hybrid DFT (HSE06) run on O_i near the interfaces of Hf0.5Zr0.5O2 with a SiO2 interlayer on Si(001), 3.2 Å into the amorphous Hf0.5Zr0.5O2 from interface 3, the second interface of SiO2 with Hf0.5Zr0.5O2, bonded to 1 Hf + 2 Zr at charge -2 (remark: one site in one model) finished: M_tot (spin) for charge state -2 = 0.00 Bohr magnetons, distance from the O atom to its nearest bonded neighbor, Zr, in the -2 charge state = 2.028 Å, IAO partial charge on O (charge state -2) = -0.82 e
HSE06+D3(BJ) run on an O dangling bond (backed by one Al) with F in place of the O near the interface of amorphous Al2O3 on monolayer WSe2, 1.2 Å into the amorphous Al2O3 from interface 2 (remark: one site in one model) finished: M_tot (spin) for charge state 0 = 0.00 Bohr magnetons, distance from the F atom to its nearest bonded neighbor, Al, in the 0 charge state = 1.756 Å, IAO partial charge on F (charge state 0) = -0.59 e